Simulation summary

Nb5Se4 (space group I4/m, #87) was studied in DFT (r2SCAN) (remark: has imaginary modes), where its softest phonon mode frequency (negative if unstable) equals -39 cm-1 and its highest lattice vibrational frequency equals 260 cm-1.
Ag3F6Pd (space group Fmmm, #69) was studied in DFT (r2SCAN) (remark: has imaginary modes), where its softest phonon mode frequency (negative if unstable) equals -144 cm-1, its highest lattice vibrational frequency equals 612 cm-1 and its ωLO,max at Γ equals 612 cm-1.
FeHfO12S3 (space group Cc, #9) was studied in r2SCAN+U (remark: has imaginary modes), where its softest phonon mode frequency (negative if unstable) equals -25 cm-1 and its highest lattice vibrational frequency equals 1359 cm-1.
Within DFT (r2SCAN), B3BiCd4O10 (space group Cm, #8) (remark: has imaginary modes) is found to have a softest phonon mode frequency (negative if unstable) of -46 cm-1, a highest lattice vibrational frequency of 1344 cm-1 and an ωLO,max at Γ of 1342 cm-1.
Within r2SCAN+U, Ca3Fe2O6 (space group I4/mmm, #139) (remark: has imaginary modes) is found to have a softest phonon mode frequency (negative if unstable) of -114 cm-1, a highest lattice vibrational frequency of 761 cm-1 and an ωLO,max at Γ of 754 cm-1.
Within r2SCAN+rVV10, Cl6Cs2KSm (space group Fm-3m, #225) (remark: has imaginary modes) is found to have a softest phonon mode frequency (negative if unstable) of -47 cm-1, a highest lattice vibrational frequency of 305 cm-1 and an ωLO,max at Γ of 299 cm-1.
GaO9P3 (space group Cc, #9) was studied in DFT (r2SCAN) (remark: has imaginary modes), where its softest phonon mode frequency (negative if unstable) equals -19 cm-1, its highest lattice vibrational frequency equals 1342 cm-1 and its ωLO,max at Γ equals 1342 cm-1.
Within DFT (r2SCAN), NiAs-type NbS (space group P63/mmc) (remark: has imaginary modes) is found to have a softest phonon mode frequency (negative if unstable) of -95 cm-1 and a highest lattice vibrational frequency of 390 cm-1.
Se2W (space group P-6m2, #187) was studied in r2SCAN+rVV10 (remark: has imaginary modes), where its softest phonon mode frequency (negative if unstable) equals -8 cm-1 and its highest lattice vibrational frequency equals 310 cm-1.
Within r2SCAN+U, Sr3Fe2PdO9 (space group P-3m1) (remark: has imaginary modes) is found to have a softest phonon mode frequency (negative if unstable) of -117 cm-1.
O2P2S6Sr3 (space group P-3m1, #164) was studied in DFT (r2SCAN) (remark: has imaginary modes), where its softest phonon mode frequency (negative if unstable) equals -81 cm-1, its highest lattice vibrational frequency equals 1146 cm-1 and its ωLO,max at Γ equals 1146 cm-1.
Within DFT (r2SCAN), Cu2O (space group Fd-3m, #227) (remark: has imaginary modes) is found to have a softest phonon mode frequency (negative if unstable) of -27 cm-1, a highest lattice vibrational frequency of 699 cm-1 and an ωLO,max at Γ of 699 cm-1.
BaLaRhO4 (space group I4mm) was studied in DFT (r2SCAN) (remark: has imaginary modes), where its softest phonon mode frequency (negative if unstable) equals -15 cm-1.
B3Na3O9Sc2 (space group R-3c, #167) was studied in DFT (r2SCAN) (remark: has imaginary modes), where its softest phonon mode frequency (negative if unstable) equals -45 cm-1, its highest lattice vibrational frequency equals 1428 cm-1 and its ωLO,max at Γ equals 1422 cm-1.
Within DFT (r2SCAN), LiBa4Pu3O12 (space group C2/m) (remark: has imaginary modes) is found to have a softest phonon mode frequency (negative if unstable) of -179 cm-1 and a highest lattice vibrational frequency of 723 cm-1.
Within r2SCAN+rVV10, SeSi (space group C2, #5) (remark: has imaginary modes) is found to have a softest phonon mode frequency (negative if unstable) of -22 cm-1.
BiF6La (space group Amm2, #38) was studied in DFT (r2SCAN) (remark: has imaginary modes), where its softest phonon mode frequency (negative if unstable) equals -27 cm-1, its highest lattice vibrational frequency equals 465 cm-1 and its ωLO,max at Γ equals 460 cm-1.
Ba3O5Si (space group P-43m, #215) was studied in DFT (r2SCAN) (remark: has imaginary modes), where its softest phonon mode frequency (negative if unstable) equals -56 cm-1, its highest lattice vibrational frequency equals 915 cm-1 and its ωLO,max at Γ equals 914 cm-1.
Within r2SCAN+rVV10, Ba5OSSb2 (space group P4/mmm, #123) (remark: has imaginary modes) is found to have a softest phonon mode frequency (negative if unstable) of -79 cm-1, a highest lattice vibrational frequency of 395 cm-1 and an ωLO,max at Γ of 279 cm-1.
Within r2SCAN+U, CrO12P3SrTi (space group R3c, #161) (remark: has imaginary modes) is found to have a softest phonon mode frequency (negative if unstable) of -47 cm-1, a highest lattice vibrational frequency of 1240 cm-1 and an ωLO,max at Γ of 1240 cm-1.
O3PbTi (space group P21/m, #11) was studied in r2SCAN+rVV10 (remark: has imaginary modes), where its softest phonon mode frequency (negative if unstable) equals -80 cm-1, its highest lattice vibrational frequency equals 796 cm-1 and its ωLO,max at Γ equals 780 cm-1.
Within DFT (r2SCAN), Ge3SSe2 (space group C2/m, #12) (remark: has imaginary modes) is found to have a softest phonon mode frequency (negative if unstable) of -129 cm-1.
CeCl6Cs2Na (space group Fm-3m, #225) was studied in r2SCAN+U (remark: has imaginary modes), where its softest phonon mode frequency (negative if unstable) equals -24 cm-1, its highest lattice vibrational frequency equals 283 cm-1 and its ωLO,max at Γ equals 280 cm-1.
Within r2SCAN+U, Cs4F10Fe3 (space group Cmce, #64) (remark: has imaginary modes) is found to have a softest phonon mode frequency (negative if unstable) of -261 cm-1, a highest lattice vibrational frequency of 490 cm-1 and an ωLO,max at Γ of 490 cm-1.
Within DFT (r2SCAN), As2BaHfO8 (space group C2/m, #12) (remark: has imaginary modes) is found to have a softest phonon mode frequency (negative if unstable) of -42 cm-1, a highest lattice vibrational frequency of 978 cm-1 and an ωLO,max at Γ of 963 cm-1.
DyInRh (space group P-62m, #189) was studied in DFT (r2SCAN) (remark: has imaginary modes), where its softest phonon mode frequency (negative if unstable) equals -25 cm-1 and its highest lattice vibrational frequency equals 199 cm-1.
O8PbRb2Se2 (space group R-3m, #166) was studied in DFT (r2SCAN) (remark: has imaginary modes), where its softest phonon mode frequency (negative if unstable) equals -29 cm-1, its highest lattice vibrational frequency equals 928 cm-1 and its ωLO,max at Γ equals 928 cm-1.
BaYAgTeSe2 (space group Cmcm) was studied in r2SCAN+rVV10 (remark: has imaginary modes), where its softest phonon mode frequency (negative if unstable) equals -24 cm-1, its highest lattice vibrational frequency equals 202 cm-1 and its ωLO,max at Γ equals 202 cm-1.
Within r2SCAN+U, B2CaMoO6 (space group C2/c, #15) (remark: has imaginary modes) is found to have a softest phonon mode frequency (negative if unstable) of -231 cm-1, a highest lattice vibrational frequency of 1460 cm-1 and an ωLO,max at Γ of 1460 cm-1.
FeGaF5 (space group Immm) was studied in r2SCAN+U (remark: has imaginary modes), where its softest phonon mode frequency (negative if unstable) equals -62 cm-1, its highest lattice vibrational frequency equals 712 cm-1 and its ωLO,max at Γ equals 712 cm-1.
Cs3Bi (space group Fm-3m) was studied in r2SCAN+rVV10 (remark: has imaginary modes), where its softest phonon mode frequency (negative if unstable) equals -16 cm-1, its highest lattice vibrational frequency equals 74 cm-1 and its ωLO,max at Γ equals 74 cm-1.
Within r2SCAN+U, La2FePtO6 (space group P-1) (remark: has imaginary modes) is found to have a softest phonon mode frequency (negative if unstable) of -67 cm-1, a highest lattice vibrational frequency of 684 cm-1 and an ωLO,max at Γ of 674 cm-1.